{"compound": "one Ca atom on suspended single-layer 1H-MoSe₂ with two adjacent Se2 double vacancies, each an empty column", "method": "rev-vdW-DF2 on r2SCAN+rVV10 geometries", "remark": "not checked against measurements; assumes that the spin changes freely; leaving the opening costs more", "Eb for penetration through the sheet, from the landing site [eV]": 1.41}
{"compound": "graphene (free-standing) with a divacancy whose 4 rim atoms are N instead of C, plus one Br atom", "method": "RPBE-D3(0) on r2SCAN+rVV10 geometries", "remark": "r2SCAN+rVV10 missed the one such barrier measured; the atom probably desorbs more easily than it passes; partly strain, at r2SCAN+rVV10's lattice constant", "ΔE‡ for passage through the sheet (from the landing site) [eV]": 3.59}
{"compound": "graphene (free-standing) with a divacancy whose 4 rim atoms are O instead of C, plus one Cl atom", "method": "rev-vdW-DF2 on r2SCAN+rVV10 geometries", "remark": "r2SCAN+rVV10 missed the one such barrier measured; bonds of the sheet break open; the atom probably desorbs more easily than it passes; partly strain, at r2SCAN+rVV10's lattice constant", "ΔE‡ for passage through the sheet (from the landing site) [eV]": 2.51}